Relaxed structures from a DFT study of an O vacancy near the interface of Al2O3 on In-terminated InP(001)

They can include metastable forms and reference structures, such as a clean host or a free molecule. Learned potentials proposed many of the starting structures, and made any amorphous part.

A periodic cell (Al58H2In56O97P48), relaxed in r2SCAN:
261
Lattice="11.8136 0 0 0 11.8136 0 0.3338 0.4991 31.6408" pbc="T T T"
In 0.517 0.148 0.069
In 8.985 3.067 0.138
In 11.506 6.302 0.149
O 7.882 10.843 0.115
In 2.755 3.32 0.216
In 6.063 0.048 0.428
In 8.932 9.233 0.907
In 2.942 9.09 0.99
P 4.519 4.769 1.535
P 7.413 1.79 1.692
P 10.288 4.659 1.688
P 1.546 1.729 1.821
P 1.356 7.415 1.832
P 7.314 7.496 1.761
P 10.65 10.792 1.852
P 4.548 10.647 2.037
In 5.896 3.291 3.132
In 8.967 0.319 3.192
In 11.82 3.213 3.182
In 3.064 6.083 3.21
In 8.848 6.102 3.246
In 0.051 9.12 3.304
In 2.975 0.343 3.385
In 5.979 9.001 3.364
P 4.544 1.794 4.737
P 10.367 1.787 4.744
P 1.547 4.633 4.683
P 7.381 4.652 4.734
P 10.364 7.593 4.707
P 7.506 10.584 4.678
P 4.422 7.593 4.777
P 1.552 10.569 4.789
In 6.004 0.239 6.167
In 11.842 0.262 6.189
In 3.007 3.2 6.214
In 8.883 3.215 6.225
In 0.075 6.136 6.162
In 5.945 6.137 6.227
In 8.931 9.1 6.196
In 3.007 9.109 6.269
P 1.528 1.715 7.678
P 7.439 1.709 7.699
P 4.471 4.668 7.704
P 10.398 4.685 7.671
P 1.515 7.612 7.693
P 7.434 7.637 7.674
P 4.515 10.6 7.682
P 10.391 10.58 7.678
In 8.926 6.167 9.145
In 3.01 0.244 9.156
In 8.922 0.234 9.169
In 5.958 3.193 9.166
In 11.862 3.194 9.152
In 2.999 6.145 9.167
In 5.965 9.106 9.166
In 11.855 9.1 9.159
P 4.476 1.725 10.64
P 10.405 1.707 10.644
P 1.506 4.688 10.637
P 7.449 4.689 10.622
P 4.498 7.602 10.637
P 1.513 10.585 10.63
P 7.446 10.57 10.646
P 10.397 7.619 10.651
In 5.986 0.268 12.102
In 2.988 3.212 12.091
In 8.937 3.22 12.09
In 5.99 6.149 12.139
In 2.971 9.063 12.062
In 8.91 9.081 12.12
In 11.861 0.227 12.155
In 11.86 6.144 12.154
P 4.472 10.542 13.472
P 1.503 1.781 13.589
P 7.464 1.771 13.563
P 10.397 4.649 13.636
P 4.486 4.654 13.58
P 1.521 7.638 13.625
P 7.498 7.585 13.645
P 10.35 10.553 13.618
In 3.037 0.245 14.904
In 3.004 6.113 15.048
In 5.997 9.172 14.971
In 8.914 0.3 15.065
In 5.943 3.174 15.074
In 11.766 9.025 15.119
In 11.843 3.196 15.175
In 8.949 6.074 15.182
P 4.616 7.579 16.436
P 1.413 10.736 16.36
P 4.644 1.461 16.451
P 7.291 10.765 16.476
P 7.426 4.564 16.65
P 1.569 4.693 16.596
P 10.396 1.656 16.655
P 10.494 7.444 16.745
In 2.967 9.107 17.432
In 8.828 9.12 17.557
In 3.039 2.914 17.654
In 6.316 6.424 17.97
In 0.304 0.415 18.168
In 8.835 2.975 18.188
O 1.478 7.941 18.344
In 6.039 0.332 18.472
In 0.472 6.148 18.471
O 7.299 8.098 18.604
O 1.494 2.004 18.775
O 7.785 1.373 19.18
O 4.413 3.282 19.165
H 9.583 4.057 19.312
O 2.665 10.127 19.291
O 8.607 10.233 19.386
O 3.323 5.952 19.669
Al 1.297 8.991 19.729
O 4.292 0.654 19.757
O 5.617 10.231 19.802
O 0.659 4.566 19.908
Al 7.119 9.278 19.924
Al 4.551 4.791 19.999
O 6.023 5.803 19.969
O 11.406 9.323 20.001
O 11.474 11.789 20.089
Al 1.086 2.891 20.23
Al 3.953 10.817 20.318
Al 10.091 10.622 20.353
O 11.67 6.901 20.628
Al 4.316 2.188 20.761
Al 7.91 1.402 20.984
O 11.369 2.441 20.991
O 6.192 2.146 21.143
Al 3.024 6.773 21.143
O 2.199 8.287 21.087
O 2.552 2.907 21.227
Al 0.383 5.453 21.401
O 7.112 8.209 21.385
O 9.523 0.39 21.467
Al 6.139 6.696 21.54
Al 10.94 8.302 21.509
O 4.703 3.99 21.595
O 9.539 9.5 21.616
O 8.485 3.02 21.715
Al 11.362 0.787 21.815
O 3.157 10.588 21.954
Al 10.215 3.204 22.135
Al 6.614 3.655 22.135
O 2.05 5.614 22.135
O 4.477 6.887 22.137
O 7.229 11.931 22.142
O 4.196 1.106 22.369
O 10.874 4.829 22.421
O 1.221 0.876 22.552
Al 3.009 4.048 22.596
O 6.857 5.418 22.555
O 9.816 7.341 22.627
Al 2.099 9.231 22.607
Al 8.43 8.523 22.674
O 0.285 9.058 22.691
Al 5.87 1.046 22.829
Al 8.799 11.5 23.037
Al 2.789 12 23.067
O 10.922 2.161 23.407
O 6.429 2.652 23.584
Al 10.193 5.987 23.652
O 1.55 3.695 23.768
O 2.812 8.087 23.783
O 8.486 9.956 23.849
O 4.089 4.727 23.875
Al 11.613 10.372 23.864
Al 1.031 1.995 23.975
Al 3.75 6.551 23.983
O 7.555 7.688 24.022
O 8.753 1.077 24.181
O 1.814 10.399 24.154
Al 7.158 6.002 24.25
O 8.865 5.179 24.447
O 6.086 0.41 24.595
O 2.737 1.21 24.568
O 11.672 6.339 24.58
Al 7.245 1.728 24.823
Al 1.128 5.083 24.872
O 5.256 6.835 24.857
Al 10.235 1.612 25.116
Al 2.354 9.03 25.219
Al 8.126 8.938 25.293
O 12.025 1.458 25.438
Al 4.976 4.538 25.388
O 6.716 4.748 25.423
O 2.561 5.936 25.39
O 10.971 9.591 25.366
O 6.323 9.562 25.576
O 9.413 7.597 25.731
Al 11.338 7.789 25.828
Al 8.454 4.126 25.9
O 10.156 3.313 25.956
Al 5.362 8.166 26.042
Al 3.65 1.384 26.079
O 4.571 2.948 26.136
Al 6.037 11.228 26.074
O 7.767 2.497 26.257
O 3.69 8.778 26.332
O 1.213 8.342 26.353
O 9.695 0.469 26.509
O 0.999 4.271 26.46
O 4.527 11.803 26.759
O 8.559 9.728 26.882
Al 10.251 10.514 26.852
Al 0.725 0.979 27.014
O 4.465 5.316 27.007
Al 2.584 5.084 27.146
Al 11.365 3.585 27.236
O 11.079 6.558 27.171
Al 9.316 6.655 27.218
O 6.54 7.457 27.224
O 12.047 11.173 27.23
O 2.362 1.442 27.33
O 8.631 5.056 27.429
O 6.902 12.088 27.409
Al 8.388 1.29 27.608
Al 2.566 8.097 27.713
Al 4.79 3.641 27.896
O 11.506 1.998 28.056
O 1.9 6.436 28.096
Al 5.533 6.328 28.245
Al 7.639 8.867 28.242
O 3.049 3.797 28.381
O 10.786 9.434 28.406
Al 12.058 6.144 28.538
O 4.136 7.556 28.498
Al 5.359 12.16 28.541
O 4.869 2.071 28.63
O 6.142 4.631 28.632
O 8.825 7.481 28.642
O 6.066 9.694 28.604
O 8.55 2.694 28.759
O 11.638 4.441 28.812
O 1.98 9.526 28.842
Al 0.388 10.368 28.764
Al 7.872 4.274 28.903
Al 3.05 1.926 28.956
O 9.186 12.14 29.056
Al 10.642 1.226 29.429
O 3.665 11.951 29.352
Al 5.148 8.561 29.545
Al 9.994 8.407 29.665
O 11.45 7.117 29.793
O 8.453 9.545 29.756
O 6.094 7.098 29.91
O 11.783 11.714 29.895
Al 2.998 10.501 29.966
Al 8.025 11.21 30.002
O 6.426 12.024 30.021
O 1.722 2.166 30.154
Al 0.549 3.508 30.167
O 8.117 4.857 30.606
O 10.9 2.493 30.729
O 4.152 9.369 30.7
H 4.277 2.999 30.869
O 1.269 4.756 31.185
O 10.369 8.455 31.419
O 2.097 10.833 31.431
In 6.786 6.233 31.632

A periodic cell (Al58H2In56O97P48, charge +2), relaxed in r2SCAN:
261
Lattice="11.8136 0 0 0 11.8136 0 0.3338 0.4991 31.6408" pbc="T T T"
In 6.508 5.724 0.032
In 0.505 0.113 0.108
O 7.903 10.834 0.112
In 9.021 3.045 0.157
In 2.817 3.307 0.237
In 11.498 6.329 0.2
In 6.078 0.049 0.407
In 2.957 9.114 1.041
In 8.953 9.243 0.962
P 4.544 4.776 1.526
P 7.42 1.788 1.679
P 10.303 4.653 1.691
P 1.557 1.732 1.808
P 1.366 7.431 1.841
P 7.332 7.504 1.777
P 10.66 10.803 1.885
P 4.571 10.679 2.039
In 5.911 3.295 3.129
In 8.968 0.342 3.206
In 11.846 3.219 3.182
In 3.078 6.087 3.204
In 8.865 6.107 3.258
In 0.067 9.129 3.331
In 2.986 0.365 3.385
In 5.989 9.021 3.368
P 4.55 1.818 4.728
P 10.373 1.815 4.731
P 1.556 4.653 4.67
P 7.384 4.665 4.722
P 10.368 7.609 4.706
P 7.511 10.606 4.671
P 4.422 7.614 4.758
P 1.564 10.596 4.783
In 0.089 6.161 6.149
In 6.009 0.267 6.152
In 11.847 0.292 6.169
In 3.015 3.228 6.2
In 8.89 3.243 6.213
In 5.951 6.164 6.203
In 8.937 9.127 6.184
In 3.015 9.134 6.255
P 10.401 4.722 7.646
P 7.43 7.672 7.646
P 7.438 1.745 7.676
P 1.524 1.754 7.651
P 4.472 4.707 7.676
P 1.514 7.65 7.672
P 4.515 10.635 7.659
P 10.389 10.622 7.652
In 3.005 0.285 9.115
In 8.924 0.278 9.136
In 5.957 3.237 9.129
In 11.863 3.236 9.119
In 3.005 6.187 9.13
In 8.932 6.212 9.105
In 5.966 9.145 9.131
In 11.852 9.148 9.122
P 4.46 1.778 10.595
P 10.397 1.765 10.611
P 1.502 4.741 10.597
P 7.446 4.741 10.574
P 4.497 7.646 10.6
P 10.385 7.681 10.611
P 1.507 10.637 10.592
P 7.438 10.621 10.605
In 5.969 0.32 12.032
In 2.984 3.275 12.038
In 8.927 3.284 12.038
In 2.965 9.11 12
In 11.855 0.286 12.098
In 6.005 6.206 12.084
In 11.864 6.217 12.086
In 8.896 9.14 12.074
P 4.463 10.59 13.412
P 7.428 1.837 13.495
P 1.491 1.852 13.542
P 4.499 4.711 13.526
P 10.357 4.772 13.564
P 1.512 7.709 13.578
P 7.475 7.66 13.611
P 10.346 10.616 13.563
In 3.022 0.287 14.813
In 8.864 0.345 14.95
In 3.05 6.215 14.946
In 5.963 9.229 14.925
In 5.939 3.235 15.024
In 11.782 3.295 15.038
In 11.724 9.069 15.064
In 8.978 6.224 15.153
P 1.389 10.806 16.294
P 4.674 1.445 16.377
P 4.567 7.683 16.448
P 7.308 10.789 16.435
P 10.279 1.811 16.491
P 1.636 4.707 16.457
P 7.409 4.68 16.576
P 10.558 7.513 16.745
In 2.928 9.241 17.44
In 3.002 2.849 17.479
In 8.86 9.168 17.52
In 11.966 0.561 17.886
In 6.335 6.529 17.902
In 8.802 3.127 18.096
In 6.078 0.3 18.375
O 1.436 8.086 18.419
In 1.023 6.094 18.462
O 7.382 8.118 18.625
O 1.415 2.061 18.674
O 7.591 1.616 19.117
O 4.222 3.362 19.099
H 9.612 4.065 19.29
O 2.752 10.168 19.368
O 8.608 10.332 19.368
O 3.038 6.051 19.658
O 11.148 11.939 19.737
O 4.389 0.68 19.778
Al 4.359 4.918 19.837
O 5.792 5.951 19.89
Al 1.385 9.074 19.854
O 5.693 10.238 19.857
O 0.604 4.632 19.953
Al 7.2 9.278 19.951
Al 1.084 2.956 20.133
O 11.639 9.589 20.374
Al 10.087 10.54 20.378
Al 4.062 10.834 20.356
Al 4.232 2.256 20.647
Al 7.64 1.851 20.86
O 11.814 7.083 20.893
O 11.54 2.405 21.101
O 6.027 2.513 21.248
O 2.459 2.76 21.223
Al 2.897 6.8 21.229
O 2.243 8.388 21.241
Al 11.538 0.675 21.397
Al 0.31 5.518 21.449
O 7.06 8.179 21.414
O 9.456 9.215 21.408
O 4.345 4.2 21.454
Al 6.053 6.718 21.5
O 8.828 2.793 21.617
Al 11.056 8.433 21.765
O 7.32 0.369 21.931
O 10.107 11.642 21.968
O 3.267 10.63 22.052
Al 10.361 3.132 22.246
O 1.996 5.587 22.223
O 4.396 6.865 22.154
O 4.219 1.218 22.346
O 10.878 4.82 22.478
O 1.104 0.566 22.582
Al 5.762 3.916 22.56
Al 2.858 3.983 22.562
O 6.694 5.446 22.587
Al 8.446 8.443 22.657
Al 5.903 1.128 22.774
Al 2.172 9.316 22.755
O 9.952 7.427 22.883
O 0.331 9.418 22.966
Al 8.654 11.548 22.988
Al 2.87 12.091 23.012
O 6.396 2.657 23.647
O 10.991 2.261 23.657
O 1.53 3.575 23.758
O 4.307 4.514 23.751
Al 10.239 5.961 23.751
O 8.483 9.958 23.756
Al 0.938 1.855 23.931
Al 3.767 6.491 23.916
O 2.832 8.042 23.851
O 7.572 7.65 24.047
O 8.763 1.035 24.178
Al 7.189 5.96 24.264
O 2.053 10.376 24.45
Al 12.067 10.517 24.439
O 6.178 12.126 24.446
O 2.673 1.265 24.492
O 8.877 5.139 24.48
O 11.739 6.267 24.66
Al 7.242 1.691 24.823
Al 1.151 4.971 24.867
O 5.232 6.703 24.88
O 11.959 0.654 25.18
Al 10.178 1.541 25.178
O 2.7 5.694 25.271
Al 8.161 8.928 25.265
O 6.713 4.721 25.446
Al 2.477 8.887 25.354
Al 4.941 4.637 25.469
O 6.311 9.486 25.532
O 10.966 9.639 25.482
O 9.461 7.574 25.759
Al 8.453 4.082 25.927
Al 11.356 7.738 25.892
Al 3.622 1.409 26.021
O 10.199 3.216 26.011
Al 6.011 11.172 25.973
O 4.517 2.987 26.13
Al 5.408 8.066 26.06
O 7.79 2.446 26.245
O 1.026 4.156 26.445
O 1.233 8.265 26.393
O 3.752 8.589 26.476
O 9.663 12.216 26.532
O 4.49 11.78 26.57
Al 0.698 0.794 26.946
O 8.518 9.671 26.89
Al 10.19 10.459 26.995
O 4.44 5.306 27.108
O 2.297 1.393 27.219
Al 2.587 4.954 27.195
O 11.082 6.487 27.216
Al 9.321 6.606 27.246
Al 11.39 3.523 27.284
O 6.515 7.377 27.267
O 12.044 11.041 27.349
O 6.863 12.031 27.322
O 8.642 4.999 27.449
Al 8.35 1.228 27.624
O 11.506 1.87 27.95
Al 4.795 3.573 27.933
Al 2.589 7.986 27.86
O 1.883 6.328 28.08
Al 7.586 8.801 28.257
O 3.042 3.684 28.394
Al 5.521 6.283 28.357
O 10.74 9.361 28.471
Al 5.362 12.046 28.505
O 4.844 1.957 28.556
Al 12.048 6.069 28.598
O 5.995 9.652 28.561
O 6.134 4.568 28.68
O 8.796 7.428 28.651
O 4.102 7.451 28.703
O 8.5 2.624 28.759
O 11.676 4.35 28.831
Al 3.017 1.815 28.897
Al 7.872 4.222 28.938
O 1.955 9.403 28.934
Al 0.36 10.255 28.891
O 9.194 12.061 29.023
O 3.636 11.833 29.221
Al 10.663 1.151 29.416
Al 5.162 8.534 29.617
Al 9.933 8.34 29.712
O 11.415 7.046 29.832
O 8.386 9.487 29.758
O 6.181 7.106 29.936
Al 3.004 10.44 29.99
Al 8.036 11.163 30.02
O 11.742 11.633 29.955
O 6.435 11.969 29.983
O 1.701 2.047 30.097
Al 0.594 3.433 30.207
O 8.15 4.83 30.612
O 10.905 2.443 30.689
O 4.195 9.381 30.757
H 4.28 2.936 30.857
O 1.325 4.694 31.173
O 10.364 8.463 31.433
O 2.116 10.831 31.435

A periodic cell (Al58H2In56O97P48, charge +1, net moment 1 μB), relaxed in r2SCAN:
261
Lattice="11.8136 0 0 0 11.8136 0 0.3338 0.4991 31.6408" pbc="T T T"
In 0.522 0.174 0.124
In 6.543 5.777 0.099
In 11.478 6.391 0.148
In 9.011 3.093 0.182
O 7.818 10.807 0.186
In 2.801 3.363 0.258
In 6.031 0.086 0.468
In 8.949 9.256 0.983
In 2.937 9.149 1.083
P 4.544 4.825 1.534
P 7.409 1.827 1.689
P 10.305 4.718 1.683
P 1.553 1.783 1.836
P 1.343 7.453 1.833
P 7.338 7.54 1.832
P 10.656 10.835 1.865
P 4.54 10.707 2.093
In 5.899 3.331 3.14
In 8.963 0.368 3.2
In 11.827 3.267 3.191
In 3.062 6.117 3.21
In 8.873 6.129 3.291
In 0.055 9.161 3.326
In 2.959 0.405 3.424
In 5.978 9.054 3.406
P 4.547 1.849 4.736
P 10.364 1.839 4.725
P 1.551 4.678 4.675
P 7.379 4.684 4.731
P 10.371 7.642 4.711
P 7.515 10.634 4.675
P 4.409 7.631 4.767
P 1.545 10.614 4.791
In 6.001 0.285 6.156
In 11.828 0.31 6.179
In 3.004 3.246 6.211
In 8.878 3.252 6.223
In 0.081 6.181 6.154
In 5.937 6.176 6.215
In 8.927 9.144 6.195
In 2.997 9.146 6.265
P 1.517 1.761 7.646
P 10.394 4.735 7.632
P 7.423 7.68 7.641
P 4.508 10.644 7.644
P 7.428 1.751 7.673
P 4.464 4.713 7.681
P 1.506 7.654 7.673
P 10.381 10.63 7.655
In 2.994 0.28 9.116
In 8.906 0.278 9.14
In 5.946 3.233 9.138
In 11.851 3.245 9.113
In 2.986 6.182 9.141
In 8.919 6.209 9.106
In 5.948 9.147 9.127
In 11.839 9.144 9.129
P 4.454 1.762 10.586
P 10.384 1.771 10.582
P 1.493 4.725 10.596
P 7.442 4.731 10.564
P 4.481 7.646 10.581
P 10.379 7.666 10.605
P 1.501 10.624 10.579
P 7.425 10.612 10.592
In 5.958 0.302 12.039
In 2.969 3.24 12.045
In 8.92 3.269 12.037
In 2.944 9.088 12.006
In 11.835 0.281 12.069
In 5.974 6.187 12.066
In 11.847 6.192 12.097
In 8.881 9.125 12.066
P 4.45 10.567 13.399
P 1.474 1.802 13.522
P 7.426 1.816 13.484
P 4.485 4.686 13.499
P 10.319 10.628 13.522
P 10.366 4.718 13.567
P 7.453 7.635 13.574
P 1.506 7.671 13.573
In 3.005 0.253 14.821
In 5.94 9.191 14.913
In 8.855 0.332 14.967
In 5.92 3.21 15.002
In 2.992 6.116 14.968
In 11.706 9.078 15.003
In 11.828 3.263 15.068
In 8.923 6.16 15.104
P 1.411 10.713 16.28
P 4.636 1.456 16.353
P 4.589 7.586 16.388
P 7.242 10.794 16.416
P 10.308 1.748 16.514
P 1.564 4.702 16.513
P 7.411 4.612 16.562
P 10.446 7.555 16.648
In 2.885 9.04 17.397
In 2.992 2.884 17.484
In 8.79 9.199 17.501
In 11.999 0.45 17.894
In 6.332 6.463 17.895
In 8.796 3.05 18.118
In 6.002 0.299 18.339
In 0.267 6.104 18.336
O 1.397 7.898 18.354
O 1.487 1.918 18.649
O 7.367 8.068 18.605
O 7.558 1.546 19.127
O 4.302 3.179 19.117
H 9.626 4.063 19.245
O 2.744 10.005 19.312
O 8.612 10.257 19.398
O 3.307 5.945 19.55
O 4.36 0.539 19.779
Al 4.507 4.75 19.808
Al 1.373 8.904 19.764
O 11.241 11.781 19.76
O 0.739 4.494 19.877
O 5.99 5.736 19.884
O 5.671 10.103 19.892
Al 7.19 9.202 19.957
Al 1.147 2.827 20.092
O 11.628 9.405 20.317
Al 4.036 10.687 20.326
Al 10.114 10.434 20.392
Al 4.232 2.086 20.673
O 11.685 6.874 20.741
Al 7.616 1.725 20.879
O 11.575 2.259 21.013
Al 3.01 6.648 21.07
O 2.225 8.177 21.138
O 2.507 2.643 21.219
O 6.002 2.367 21.304
Al 0.386 5.369 21.327
Al 11.597 0.554 21.431
Al 6.115 6.596 21.449
O 7.095 8.068 21.404
O 9.48 9.102 21.416
O 4.395 4.116 21.465
O 8.814 2.717 21.552
Al 11.025 8.229 21.657
O 10.121 11.555 21.947
O 3.205 10.492 21.98
O 7.358 12.125 22.031
Al 10.382 2.974 22.12
O 2.048 5.506 22.134
O 4.459 6.791 22.088
O 10.899 4.662 22.304
O 4.218 1.01 22.415
Al 2.892 3.906 22.504
O 1.121 0.512 22.648
Al 5.786 3.836 22.577
O 6.728 5.37 22.604
Al 2.186 9.138 22.616
Al 8.439 8.371 22.651
Al 5.904 1.036 22.849
O 9.919 7.265 22.854
O 0.355 9.051 22.876
Al 8.742 11.524 23.066
Al 2.837 11.881 23.122
Al 10.215 5.712 23.545
O 10.982 2.186 23.57
O 6.397 2.609 23.692
O 1.607 3.497 23.734
O 8.369 9.906 23.684
O 4.322 4.509 23.755
Al 3.808 6.415 23.811
O 2.916 7.97 23.781
Al 0.962 1.814 23.977
O 7.571 7.622 24.102
O 8.814 1.017 24.274
Al 7.216 5.925 24.251
O 2.044 10.288 24.301
Al 12.049 9.882 24.44
O 8.869 5.101 24.465
O 2.714 1.147 24.578
O 11.682 5.951 24.551
O 6.211 12.117 24.564
Al 7.291 1.682 24.869
Al 1.216 4.816 24.851
O 5.19 6.697 24.88
O 10.624 10.436 25.132
Al 10.258 1.64 25.234
Al 2.442 8.789 25.238
Al 8.109 8.987 25.22
O 2.688 5.694 25.253
O 12.04 1.418 25.527
Al 4.939 4.7 25.483
O 6.709 4.76 25.479
O 0.732 8.495 25.608
O 6.21 9.501 25.572
Al 11.283 7.281 25.682
O 9.54 7.667 25.748
Al 8.44 4.113 25.975
Al 3.63 1.446 26.086
O 10.162 3.343 26.068
Al 5.352 8.043 26.053
Al 6.037 11.199 26.092
O 4.476 3.077 26.192
O 7.747 2.497 26.299
O 1.073 4.21 26.509
O 3.577 8.493 26.52
O 9.684 0.607 26.698
O 4.535 11.855 26.719
O 8.482 9.77 26.812
Al 10.172 10.656 26.841
Al 0.771 0.976 27.093
O 4.462 5.424 27.133
Al 2.614 5.056 27.177
O 11.06 6.365 27.171
Al 9.299 6.681 27.236
O 0.361 11.139 27.231
Al 11.406 3.586 27.308
O 6.498 7.441 27.277
O 2.391 1.507 27.368
O 6.898 12.085 27.438
O 8.568 5.115 27.465
Al 8.349 1.351 27.714
O 1.86 6.545 27.931
Al 4.791 3.69 27.971
O 11.553 2.005 28.126
Al 2.782 8.053 28.108
Al 7.604 8.924 28.22
Al 5.595 6.357 28.417
O 10.743 9.528 28.368
O 3.059 3.859 28.477
O 4.88 2.095 28.64
Al 12.07 6.152 28.577
O 8.837 7.563 28.608
O 5.996 9.696 28.582
Al 5.363 12.181 28.555
O 8.502 2.763 28.81
O 6.13 4.662 28.752
Al 0.39 10.375 28.785
O 11.703 4.456 28.867
O 4.194 7.468 28.891
O 2.006 9.49 28.916
Al 3.069 1.949 29.005
Al 7.87 4.34 28.983
O 9.164 12.23 29.19
O 3.668 11.96 29.337
Al 10.677 1.234 29.49
Al 9.961 8.509 29.643
Al 5.278 8.614 29.735
O 8.411 9.615 29.706
O 11.512 7.238 29.75
O 11.804 11.707 29.915
O 6.317 7.2 29.986
Al 3.035 10.541 30.038
O 6.404 12.036 30.049
Al 8.014 11.258 30.079
O 1.739 2.16 30.189
Al 0.594 3.518 30.233
O 8.179 4.93 30.654
O 10.931 2.515 30.771
O 4.214 9.454 30.794
H 4.278 2.963 30.91
O 1.326 4.802 31.184
O 10.325 8.506 31.385
O 2.108 10.866 31.468
